Simulation summary

foordite (tin niobate) / r²SCAN+rVV10 / ρ_calc 5.75 g/cm³ / E_compound − E_competing phases -32 meV/atom / cohesive energy 6.43 eV atom⁻¹
ordered Mg0.25Hg0.25Zn0.5S (No. 121) / r²SCAN+rVV10 / mean atomic volume 21.5 Å^3/atom
SrHgBr4 (No. 88), (101) face / r2SCAN / surface energy per unit area 0.20 J m⁻²
ordered In0.75Al0.25P (No. 215) / an optimally tuned hybrid (PBE-based, with a spin-orbit correction) / calculated Eg,dir − Eg,fund (OT hybrid functional) 0.00 eV
Ca5In2Sb6 (No. 55) / derived from AMSET without the carriers' screening of phonons (r²SCAN's bands fitted to HSE06's, with spin-orbit coupling), and from the phonons' Boltzmann equation (r²SCAN+rVV10) / peak n-type ZT at 600 K with the lattice thermal conductivity scaled from 300 K 0.669
nickel(II) pyrophosphate (No. 12) / r²SCAN+DMFT at 600 K with no U on the anions, paramagnetic, at long wavelengths / long-wavelength index of refraction from dynamical mean-field theory 1.71
Sc2IrIn (No. 123) / r2SCAN / ρph(300 K) along the best-conducting direction (r2SCAN) 26.29 μΩ-cm
Cu2SnSeS2 (No. 9), carriers: holes, per-atom: 0.05 / r2SCAN / r2SCAN superconducting transition temperature at a doping of 0.05 holes per atom 0.0 K / superconducting critical temperature Tc at a hole doping of 0.05 per atom (anisotropic theory, r2SCAN) 0.0 K / r2SCAN electron-phonon coupling constant λ at a doping of 0.05 holes per atom 0.147 / ω_log (r2SCAN, 0.05 holes/atom) 12.5 meV